Simulation summary

| compound | space group | case | functional | result | experiment |
|---|---|---|---|---|---|
| alpha-Al2O3 | R-3c | La on Al's site next to Zr on Al's site | DFT-HSE06 | defect magnetic moment μ in the q = +3 state 2 Bohr magnetons; defect magnetic moment μ in the q = +2 state 1 Bohr magnetons; defect magnetic moment μ in the q = +1 state 0 Bohr magnetons; defect magnetic moment μ in the q = 0 state 1 Bohr magnetons; defect magnetic moment μ in the q = -1 state 2 Bohr magnetons | - |
| monoclinic Cu₂CoB₂O₆(101̄) slab | P2₁/c | outermost layer O, subsurface 2 Cu and 2 O | r²SCAN+U | energy of occupied surface states above the valence band maximum 0.42 eV; depth of empty surface states below the conduction band minimum 0.19 eV; direction-averaged surface stress (tensile positive) 0.6 N/m | - |
| 33R-silicon carbide(011̄2) slab | - | outermost layer Si, subsurface C (out of SiC) and Si, from the bulk band edges | DFT-HSE06 | electron affinity 3.25 eV | SiC (4H, P63mc): electron affinity = 3.1 eV |
| YAG (yttrium aluminum garnet) | - | molybdenum-for-yttrium substitution (Mo_Y) | DD-RSH-CAM | (0/-) CTL above the VBM 6.48 eV; (0/-) CTL below the CBM 1.67 eV | - |